Simulation summary

With PBEsol, we obtain for CaGaSiH in P3m1 (+3% (0001) biaxial strain) (remark: doubtful) a mean in-plane stress, positive in tension of 5.111 GPa.
Calculations on β′-MgAg (+1.5% (001) biaxial strain) with PBE+D3(BJ) (remark: doubtful: the k-mesh, or the interpolation on it, may be too coarse) yield a mean in-plane stress, positive in tension of 1.080 GPa.
With PBE+D3(BJ), we obtain for GaBNAs in P$\bar{6}$m2 (-1% (0001) biaxial strain) (remark: doubtful) a mean in-plane stress, positive in tension of -5.692 GPa.